Simulation summary

When Hf–Sc–Si–O–N glass (22.7 at.% Hf, 13.4 at.% Sc, 4.5 at.% Si, 29.7 at.% O and 29.7 at.% N) is calculated with r2SCAN+rVV10 (remark: a learned potential made the glass; this method failed its lab check; its conductivities tend to be low), the thermal conductivity (Allen-Feldman, 600 K) is 0.934 W m⁻¹ K⁻¹.
When amorphous GeTe is calculated with r2SCAN+rVV10 (remark: a learned potential made the glass; this method failed its lab check; its conductivities tend to be low), the thermal conductivity (Allen-Feldman, 600 K) is 0.176 W m⁻¹ K⁻¹.
When Hf–Y–O–N glass (19.8 at.% Hf, 17.5 at.% Y, 56.4 at.% O and 6.3 at.% N) is calculated with r2SCAN+rVV10 (remark: a learned potential made the glass; this method failed its lab check; its conductivities tend to be low), the thermal conductivity (Allen-Feldman, 100 K) is 0.430 W m⁻¹ K⁻¹, the thermal conductivity (Allen-Feldman, 150 K) is 0.585 W m⁻¹ K⁻¹, the thermal conductivity (Allen-Feldman, 200 K) is 0.696 W m⁻¹ K⁻¹, the thermal conductivity (Allen-Feldman, 250 K) is 0.773 W m⁻¹ K⁻¹, the thermal conductivity (Allen-Feldman, 400 K) is 0.892 W m⁻¹ K⁻¹ and the thermal conductivity (Allen-Feldman, 500 K) is 0.927 W m⁻¹ K⁻¹.
When Hf–Si–Al–O glass (18.7 at.% Hf, 11.5 at.% Si, 3.7 at.% Al and 66 at.% O) is calculated with r2SCAN+rVV10 (remark: a learned potential made the glass; this method failed its lab check; its conductivities tend to be low), the thermal conductivity (Allen-Feldman, 100 K) is 0.322 W m⁻¹ K⁻¹, the thermal conductivity (Allen-Feldman, 150 K) is 0.440 W m⁻¹ K⁻¹, the thermal conductivity (Allen-Feldman, 200 K) is 0.529 W m⁻¹ K⁻¹, the thermal conductivity (Allen-Feldman, 250 K) is 0.597 W m⁻¹ K⁻¹, the thermal conductivity (Allen-Feldman, 400 K) is 0.717 W m⁻¹ K⁻¹ and the thermal conductivity (Allen-Feldman, 500 K) is 0.759 W m⁻¹ K⁻¹.
We ran r2SCAN+rVV10 on Al–Hf–O glass (24.3 at.% Al, 13.1 at.% Hf and 62.6 at.% O) (remark: a learned potential made the glass; this method failed its lab check; its conductivities tend to be low) and found that its thermal conductivity (Allen-Feldman, 600 K) is 1.22 W m⁻¹ K⁻¹.
We ran r2SCAN+rVV10 on amorphous Si5Se95 (remark: a learned potential made the glass; this method failed its lab check; its conductivities tend to be low) and found that its thermal conductivity (Allen-Feldman, 100 K) is 0.122 W m⁻¹ K⁻¹, its thermal conductivity (Allen-Feldman, 150 K) is 0.127 W m⁻¹ K⁻¹, its thermal conductivity (Allen-Feldman, 200 K) is 0.129 W m⁻¹ K⁻¹, its thermal conductivity (Allen-Feldman, 250 K) is 0.131 W m⁻¹ K⁻¹, its thermal conductivity (Allen-Feldman, 400 K) is 0.132 W m⁻¹ K⁻¹ and its thermal conductivity (Allen-Feldman, 500 K) is 0.132 W m⁻¹ K⁻¹.
We ran r2SCAN+rVV10 on amorphous C58H42 at 1.944 g/cm³ (remark: a learned potential made the glass; the glass is under strong stress; this method failed its lab check; its conductivities tend to be low) and found that its thermal conductivity (Allen-Feldman, 100 K) is 0.383 W m⁻¹ K⁻¹, its thermal conductivity (Allen-Feldman, 150 K) is 0.612 W m⁻¹ K⁻¹, its thermal conductivity (Allen-Feldman, 200 K) is 0.812 W m⁻¹ K⁻¹, its thermal conductivity (Allen-Feldman, 250 K) is 0.980 W m⁻¹ K⁻¹, its thermal conductivity (Allen-Feldman, 400 K) is 1.33 W m⁻¹ K⁻¹ and its thermal conductivity (Allen-Feldman, 500 K) is 1.48 W m⁻¹ K⁻¹.
When Si–Zn–O glass (24.8 at.% Si, 12.8 at.% Zn and 62.4 at.% O) is calculated with r2SCAN+rVV10 (remark: a learned potential made the glass; this method failed its lab check; its conductivities tend to be low), the thermal conductivity (Allen-Feldman, 100 K) is 0.396 W m⁻¹ K⁻¹, the thermal conductivity (Allen-Feldman, 150 K) is 0.525 W m⁻¹ K⁻¹, the thermal conductivity (Allen-Feldman, 200 K) is 0.613 W m⁻¹ K⁻¹, the thermal conductivity (Allen-Feldman, 250 K) is 0.676 W m⁻¹ K⁻¹, the thermal conductivity (Allen-Feldman, 400 K) is 0.791 W m⁻¹ K⁻¹ and the thermal conductivity (Allen-Feldman, 500 K) is 0.833 W m⁻¹ K⁻¹.
When amorphous Sb32As28S40 is calculated with r2SCAN+rVV10 (remark: a learned potential made the glass; this method failed its lab check; its conductivities tend to be low), the thermal conductivity (Allen-Feldman, 100 K) is 0.147 W m⁻¹ K⁻¹, the thermal conductivity (Allen-Feldman, 150 K) is 0.160 W m⁻¹ K⁻¹, the thermal conductivity (Allen-Feldman, 200 K) is 0.167 W m⁻¹ K⁻¹, the thermal conductivity (Allen-Feldman, 250 K) is 0.170 W m⁻¹ K⁻¹, the thermal conductivity (Allen-Feldman, 400 K) is 0.174 W m⁻¹ K⁻¹ and the thermal conductivity (Allen-Feldman, 500 K) is 0.176 W m⁻¹ K⁻¹.
When Al–Ba–O–N glass (40.7 at.% Al, 5 at.% Ba, 31 at.% O and 23.4 at.% N) is calculated with r2SCAN+rVV10 (remark: a learned potential made the glass; this method failed its lab check; its conductivities tend to be low), the thermal conductivity (Allen-Feldman, 100 K) is 0.432 W m⁻¹ K⁻¹, the thermal conductivity (Allen-Feldman, 150 K) is 0.693 W m⁻¹ K⁻¹, the thermal conductivity (Allen-Feldman, 200 K) is 0.892 W m⁻¹ K⁻¹, the thermal conductivity (Allen-Feldman, 250 K) is 1.04 W m⁻¹ K⁻¹, the thermal conductivity (Allen-Feldman, 400 K) is 1.28 W m⁻¹ K⁻¹ and the thermal conductivity (Allen-Feldman, 500 K) is 1.36 W m⁻¹ K⁻¹.
When Hf–Al–O–N glass (24.1 at.% Hf, 16 at.% Al, 35.3 at.% O and 24.6 at.% N) is calculated with r2SCAN+rVV10 (remark: a learned potential made the glass; this method failed its lab check; its conductivities tend to be low), the thermal conductivity (Allen-Feldman, 600 K) is 0.955 W m⁻¹ K⁻¹.
When GeAsSe glass (atomic ratio Ge:As:Se = 13:35:52) is calculated with r2SCAN+rVV10 (remark: a learned potential made the glass; this method failed its lab check; its conductivities tend to be low), the thermal conductivity (Allen-Feldman, 100 K) is 0.127 W m⁻¹ K⁻¹, the thermal conductivity (Allen-Feldman, 150 K) is 0.135 W m⁻¹ K⁻¹, the thermal conductivity (Allen-Feldman, 200 K) is 0.139 W m⁻¹ K⁻¹, the thermal conductivity (Allen-Feldman, 250 K) is 0.141 W m⁻¹ K⁻¹, the thermal conductivity (Allen-Feldman, 400 K) is 0.143 W m⁻¹ K⁻¹ and the thermal conductivity (Allen-Feldman, 500 K) is 0.143 W m⁻¹ K⁻¹.
When Si–Zr–P–O glass (23.4 at.% Si, 7.6 at.% Zr, 2 at.% P and 67 at.% O) is calculated with r2SCAN+rVV10 (remark: a learned potential made the glass; the cells have voids; this method failed its lab check; its conductivities tend to be low), the thermal conductivity (Allen-Feldman, 600 K) is 0.866 W m⁻¹ K⁻¹.
When Ti–Ge–Zr–O glass (20.7 at.% Ti, 9 at.% Ge, 3.7 at.% Zr and 66.7 at.% O) is calculated with r2SCAN+rVV10 (remark: a learned potential made the glass; this method failed its lab check; its conductivities tend to be low), the thermal conductivity (Allen-Feldman, 100 K) is 0.485 W m⁻¹ K⁻¹, the thermal conductivity (Allen-Feldman, 150 K) is 0.700 W m⁻¹ K⁻¹, the thermal conductivity (Allen-Feldman, 200 K) is 0.855 W m⁻¹ K⁻¹, the thermal conductivity (Allen-Feldman, 250 K) is 0.967 W m⁻¹ K⁻¹, the thermal conductivity (Allen-Feldman, 400 K) is 1.15 W m⁻¹ K⁻¹ and the thermal conductivity (Allen-Feldman, 500 K) is 1.21 W m⁻¹ K⁻¹.
When Nb–Ti–Si–O glass (14.5 at.% Nb, 14.5 at.% Ti, 1.9 at.% Si and 69.1 at.% O) is calculated with r2SCAN+rVV10 (remark: a learned potential made the glass; this method failed its lab check; its conductivities tend to be low), the thermal conductivity (Allen-Feldman, 600 K) is 1.10 W m⁻¹ K⁻¹.
We ran r2SCAN+rVV10 on GeSe glass (atomic ratio Ge:Se = 19:81) (remark: a learned potential made the glass; this method failed its lab check; its conductivities tend to be low) and found that its thermal conductivity (Allen-Feldman, 100 K) is 0.117 W m⁻¹ K⁻¹, its thermal conductivity (Allen-Feldman, 150 K) is 0.123 W m⁻¹ K⁻¹, its thermal conductivity (Allen-Feldman, 200 K) is 0.127 W m⁻¹ K⁻¹, its thermal conductivity (Allen-Feldman, 250 K) is 0.128 W m⁻¹ K⁻¹, its thermal conductivity (Allen-Feldman, 400 K) is 0.130 W m⁻¹ K⁻¹ and its thermal conductivity (Allen-Feldman, 500 K) is 0.131 W m⁻¹ K⁻¹.